First-principles data

At the PBEsol level, tetragonal ZrMnC (space group I-4m2) shows a density of 6.645 g/cm³, a mean distance to the nearest neighbour of 2.055 Å, a lattice constant a of 4.347 Å, a lattice constant c of 8.366 Å and a mean distance from the Zr site to its 3 nearest neighbours of 2.169 Å.
According to PBE+U, MnBi2F12 (space group I-42d) has a lattice constant a of 8.157 Å and a lattice constant c of 16.77 Å.
According to PET-OMat-S (machine-learned potential), monoclinic PtIr3GeSi3 (space group Pm) has a bulk modulus of 190 GPa.
At the revPBE+D3(BJ) level, MgAgInSn (space group F-43m) (on the lattice of MgAgHgSn) shows a density of states within about 0.2 eV of the Fermi level of 0.350 states/eV per atom and a mean Fermi velocity of 8.913 10⁵ m/s.